DFT results

Calculations on trigonal Li5NiCuSi2 (P3m1) with r2SCAN meta-GGA yield a formation energy of -0.24 eV/atom.
Calculations on tetragonal BaCu5AgP2 (P4/mmm) with r2SCAN+rVV10 yield a formation energy of -0.36 eV/atom.
Calculations on tetragonal NaAcO2 (I4_1/amd) with r2SCAN meta-GGA yield a formation energy of -2.80 eV/atom.
Calculations on Rb2InAlAs4 (P42/m) with r2SCAN+rVV10 yield a formation energy of -0.54 eV/atom.